DFT results

Formula, Space group, Functional, Result
VTi35Hf11Si, "Pm, #6", r2SCAN, ρ_calc 7.03 g/cm³; cohesive energy 5.06 eV/atom; electronic density of states at the Fermi level N(EF) 0.857 per eV per atom
Ta2SbSe2, "P2_1/m, #11", r²SCAN+D3, ρ_calc 10.10 g/cm³; energy relative to the most stable decomposition products 14 meV/atom; electronic density of states at the Fermi level N(EF) 0.30 per eV per atom
Ti5Si2Sb2, "Cmce, #64", r2SCAN, ρ_calc 5.69 g/cm³; cohesive energy 4.93 eV/atom; electronic density of states at the Fermi level N(EF) 0.634 per eV per atom
ScCu32Sr15O31N, "Pmm2, #25", B3LYP, ρ_calc 5.28 g/cm³; energy relative to the most stable decomposition products 46 meV/atom
SnIn7CAs7S32, "P1, #1", r²SCAN+rVV10, ρ_calc 3.46 g/cm³; energy relative to the most stable decomposition products 122 meV/atom; cohesive energy 3.37 eV/atom
GaMn2CaSiTe6, "P31c, #159", r2SCAN, ρ_calc 5.33 g/cm³; cohesive energy 3.28 eV/atom; electronic density of states at the Fermi level N(EF) 0.214 per eV per atom
AcWO4Cl, P21/c, r2SCAN, ρ_calc 7.08 g/cm³; energy relative to the most stable decomposition products -34 meV/atom; cohesive energy 6.38 eV/atom
half-Heusler MgAuSn, F-43m, r2SCAN, ρ_calc 8.46 g/cm³; energy relative to the most stable decomposition products -66 meV/atom; cohesive energy 3.27 eV/atom; electronic density of states at the Fermi level N(EF) 0.33 per eV per atom
BaCuGeO, I4/mmm, r²SCAN+rVV10, ρ_calc 6.51 g/cm³; energy relative to the most stable decomposition products 122 meV/atom; cohesive energy 4.66 eV/atom; electronic density of states at the Fermi level N(EF) 0.18 per eV per atom
Nb3O7, "P2_1/m, #11", r²SCAN+rVV10, ρ_calc 5.11 g/cm³; energy relative to the most stable decomposition products 87 meV/atom; cohesive energy 6.84 eV/atom; electronic density of states at the Fermi level N(EF) 0.18 per eV per atom
Zn2K3As2, "R-3m, #166", rev-vdW-DF2, ρ_calc 2.97 g/cm³; energy relative to the most stable decomposition products 55 meV/atom; electronic density of states at the Fermi level N(EF) 0.16 per eV per atom
Co15CrTe8O24F16, "P1, #1", r²SCAN+U, ρ_calc 5.43 g/cm³